[r2SCAN+rVV10] Cs₃SbS₃ (space group P2₁3, cubic): density ρ = 3.84 g/cm³, E_hull (compound itself excluded from the hull) = -84 meV/atom, crystal binding energy relative to isolated atoms = 3.24 eV atom⁻¹
[r2SCAN] MnTiSe₄ (space group P3̄m1, trigonal): density ρ = 5.07 g/cm³, E_hull (compound itself excluded from the hull) = -1 meV/atom, crystal binding energy relative to isolated atoms = 3.99 eV atom⁻¹, density of states at the Fermi energy = 0.15 per eV per atom
[r2SCAN] Zr₈C₄O₃ (space group C2/m, monoclinic): density ρ = 6.80 g/cm³, E_hull (compound itself excluded from the hull) = 50 meV/atom, crystal binding energy relative to isolated atoms = 7.35 eV atom⁻¹, density of states at the Fermi energy = 0.34 per eV per atom
[r2SCAN+rVV10] AsPO₅ (space group P2₁2₁2₁, orthorhombic): density ρ = 3.96 g/cm³, E_hull (compound itself excluded from the hull) = -85 meV/atom, crystal binding energy relative to isolated atoms = 4.78 eV atom⁻¹
[r2SCAN] CrSi (space group P213): density ρ = 5.39 g/cm³, E_hull (compound itself excluded from the hull) = 70 meV/atom, crystal binding energy relative to isolated atoms = 4.25 eV atom⁻¹, density of states at the Fermi energy = 0.39 per eV per atom [expt.: density = 5.43 g/cm³ (cubic, theoretical density)]
[r2SCAN+rVV10] WO₃ (tungsten trioxide) (space group P2₁/c, monoclinic): density ρ = 7.56 g/cm³, E_hull (compound itself excluded from the hull) = -68 meV/atom, crystal binding energy relative to isolated atoms = 6.54 eV atom⁻¹ [expt.: WO3 (triclinic, P-1): density = 7.16 g/cm³, cohesive energy = 6.3084 eV per atom (0 K)]
[r2SCAN] Sc2SiTe (space group R-3m): density ρ = 4.40 g/cm³, E_hull (compound itself excluded from the hull) = 45 meV/atom, crystal binding energy relative to isolated atoms = 4.82 eV atom⁻¹, density of states at the Fermi energy = 0.15 per eV per atom
[r2SCAN] SrCa2WN4 (space group Pbca): density ρ = 5.08 g/cm³, E_hull (compound itself excluded from the hull) = -7 meV/atom, crystal binding energy relative to isolated atoms = 5.39 eV atom⁻¹
[r2SCAN] La₇Pt₃ (space group P6₃mc, hexagonal): density ρ = 8.43 g/cm³, E_hull (compound itself excluded from the hull) = -22 meV/atom, crystal binding energy relative to isolated atoms = 5.30 eV atom⁻¹, density of states at the Fermi energy = 0.99 per eV per atom
[r2SCAN+U] Ba₂MnO₃ (space group C2/c, monoclinic): density ρ = 5.86 g/cm³, E_hull (compound itself excluded from the hull) = -20 meV/atom
[r2SCAN+rVV10] Ca₂AgGaTe₄ (space group I4̄2m, tetragonal): density ρ = 4.35 g/cm³, E_hull (compound itself excluded from the hull) = 229 meV/atom, crystal binding energy relative to isolated atoms = 3.47 eV atom⁻¹
[r2SCAN+rVV10] Y₄TeS₂ (space group R3̄m, rhombohedral): density ρ = 5.11 g/cm³, E_hull (compound itself excluded from the hull) = 39 meV/atom, crystal binding energy relative to isolated atoms = 5.47 eV atom⁻¹, density of states at the Fermi energy = 0.33 per eV per atom